First-principles data

orthorhombic SnGaCu2Sr (space group Imm2, No. 44)
functional: PET-MAD-S 1.6 (machine-learned potential)
lowest optical phonon at the zone centre (negative if imaginary): 73.01 cm⁻¹

orthorhombic GaAu3Ba2 (space group Pmm2, No. 25)
functional: DFT (PBEsol)
lowest optical phonon at the zone centre (negative if imaginary): 48.23 cm⁻¹

tetragonal CuLi2PS4 (space group I-4, No. 82)
functional: DFT (PBEsol)
lowest optical phonon at the zone centre (negative if imaginary): 81.83 cm⁻¹
mean electronic relative permittivity: 5.874
long-wavelength refractive index (mean over directions): 2.424
birefringence (extraordinary less ordinary index): 0.156

tetragonal Ta2ZrHfGe2 (space group I4mm, No. 107), +0.5% uniaxial strain along [110]
functional: MACE-MPA-0 (machine-learned potential)
lowest optical phonon at the zone centre (negative if imaginary): 83.64 cm⁻¹

tetragonal NiSc2Mg2 (space group I4/mmm, No. 139), -1% biaxial strain in the (001) plane
functional: hybrid DFT (HSE06)
lowest optical phonon at the zone centre (negative if imaginary): 115.1 cm⁻¹

TiPtAg (space group I4mm)
functional: DFT (PBEsol)
lowest optical phonon at the zone centre (negative if imaginary): 131.0 cm⁻¹

tetragonal AlTiC2 (space group P4/mmm, No. 123)
functional: DFT (r2SCAN)
lowest optical phonon at the zone centre (negative if imaginary): 241.6 cm⁻¹

trigonal Cd5Hg3S5Se3 (space group P3m1, No. 156)
functional: PET-MAD-S 1.6 (machine-learned potential)
lowest optical phonon at the zone centre (negative if imaginary): 14.38 cm⁻¹

rhombohedral TaTlF6 (space group R-3m, No. 166)
functional: PET-MAD-S 1.6 (machine-learned potential)
lowest optical phonon at the zone centre (negative if imaginary): -61.69 cm⁻¹

Ag2SnSb2 (space group R-3m)
functional: DFT (PBEsol)
lowest optical phonon at the zone centre (negative if imaginary): 62.12 cm⁻¹

rhombohedral K3Rb3TeS2Se3 (space group R3, No. 146), -0.75% uniaxial strain along [1-100]
functional: hybrid DFT (HSE06)
lowest optical phonon at the zone centre (negative if imaginary): 41.96 cm⁻¹

rhombohedral Zn4HgTe5 (space group R3m, No. 160), +3% uniaxial strain along [1-100], other dimensions held
functional: DFT (r2SCAN)
lowest optical phonon at the zone centre (negative if imaginary): 21.72 cm⁻¹

trigonal PtSrTeO6 (space group P312, No. 149), -1.5% biaxial strain in the (0001) plane
functional: r2SCAN+D3(BJ)
lowest optical phonon at the zone centre (negative if imaginary): 129.9 cm⁻¹
mean electronic relative permittivity: 3.993
long-wavelength refractive index (mean over directions): 1.998
birefringence (extraordinary less ordinary index): -0.357

LuGa3Al2 (space group P-3m1)
functional: MACE-MPA-0 (machine-learned potential)
lowest optical phonon at the zone centre (negative if imaginary): 67.18 cm⁻¹

GdScO2 (space group R-3m), at 8 GPa
functional: DFT (r2SCAN)
lowest optical phonon at the zone centre (negative if imaginary): 129.9 cm⁻¹

tetragonal Hg2SrGe2 (space group I4/mmm, No. 139), on the lattice of SrHg2In2
functional: PET-OMAD-S (machine-learned potential)
lowest optical phonon at the zone centre (negative if imaginary): -47.18 cm⁻¹